Simulation summary

Compound, System, Theory, Remark, Result
the gas-phase dissociative ionization e⁻ + InMe3(NH3) → InMe2(NH3) + CH3⁺ + 2 e⁻, -, B2GP-PLYP-D3(BJ)//ωB97X-D3(BJ), not checked against measurements, thermodynamic threshold (T = 0 K) 12.55 eV
α-quartz SiO2(0001) with 9.7 geminal silanols per nm², "N atom (in C3H10N, which has no bond to the surface; bonded to 2 H and 2 C; donating 2 H bonds to O) of reacted HNEtMe (turned into C3H10N (with H from the slab, with no bond to the surface)), coverage 0.70 per nm²", HSE06 ΔSCF on r²SCAN+rVV10 geometries, "its lab check passed, but had no case like this; other products may be lower", "N 1s binding energy (referenced to the vacuum level of the adsorbate-free surface, calibrated to one measured line) 406.77 eV"
single carbon solute atom on a substitutional site 3.0 Å below the (100) surface of molybdenum, C moves off-site on relaxation, rev-vdW-DF2, -, perpendicular height of carbon measured from the outermost atoms of the clean surface -4.24 Å; off-site displacement of C 1.21 Å; nearest-neighbor C–Mo distance 2.14 Å; AIM atomic charge q_C -1.20 e; maximum relaxation distance of any host atom 0.19 Å
free pair of neutral gallium and arsenic atoms, "pair energy minus the sum of the isolated-atom energies, lowest state found", scalar-relativistic CCSD(T), not checked against measurements, interaction energy ΔE_int at 0.7 Å 530.2 eV; interaction energy ΔE_int at 0.8 Å 297.9 eV; interaction energy ΔE_int at 0.9 Å 171.5 eV; interaction energy ΔE_int at 1 Å 102.7 eV; interaction energy ΔE_int at 1.1 Å 63.45 eV; interaction energy ΔE_int at 1.2 Å 39.89 eV